{"compound": "AgHg2AlO4", "space_group": "I-42m", "method": "r²SCAN", "density [g/cm³]": 8.313, "mean distance to the nearest neighbour [Å]": 1.968, "lattice constant a [Å]": 5.186, "lattice constant c [Å]": 8.914, "mean distance from the Hg site to its 4 nearest neighbours [Å]": 2.252}
{"compound": "hexagonal AgCu6Si (silver copper silicide)", "space_group": "P-6m2", "method": "r²SCAN", "density [g/cm³]": 8.743, "mean distance to the nearest neighbour [Å]": 2.544, "lattice constant a [Å]": 5.180, "lattice constant c [Å]": 4.227, "mean distance from the Ag site to its 12 nearest neighbours [Å]": 2.605}